Simulation summary

According to PET-OMat-S (machine-learned potential), TaNbO5 (P21/m) (-3.6% uniaxial strain along [010]) has a mean atomic volume of 14.2 Å^3/atom. According to GGA-PBEsol, chalcopyrite copper aluminum ditelluride has a mean atomic volume of 27.1 Å^3/atom. At the LDA level, KAgBrI (R3m) (at 1 GPa) shows a mean atomic volume of 28.4 Å^3/atom. According to GGA-PBE, LiSbSe2 (Fddd) has a mean atomic volume of 23.4 Å^3/atom. According to PET-OMAD-S (machine-learned potential), ordered Sn0.5Si0.5C (R3m) has a mean atomic volume of 13.5 Å^3/atom. According to r²SCAN, ScZnInO4 (R3m) has a mean atomic volume of 12.7 Å^3/atom. According to GGA-PBE, Li2AgAuPd2O4 (Pmm2) has a mean atomic volume of 12.9 Å^3/atom. According to MACE-MPA-0 (machine-learned potential), the scandium indium gallium oxide ScInGa2O6 (R3) (R3 order with 50% unlike pairs) has a mean atomic volume of 11.3 Å^3/atom.